Ga4Al4Sb7As [R3m] by DFT-LDA (remark: doubtful: it includes the strain energy of another functional's geometry) → mixing enthalpy with respect to R3m GaAlSb2 and R3m GaAlAs2 9.156 meV per atom
Ga2Al2Sb3As [R3m] by DFT (PBE) (remark: doubtful: the cell and its end members may not have kept one structure) → mixing enthalpy with respect to R3m GaAlSb2 and R3m GaAlAs2 19.98 meV per atom
monoclinic GaAlSbAs [Pm] by DFT (PBEsol) → mixing enthalpy with respect to R3m GaAlSb2 and R3m GaAlAs2 32.51 meV per atom
rhombohedral Ga2Al2SbAs3 [R3m] by WC (remark: doubtful: it includes the strain energy of another functional's geometry) → mixing enthalpy with respect to R3m GaAlSb2 and R3m GaAlAs2 17.77 meV per atom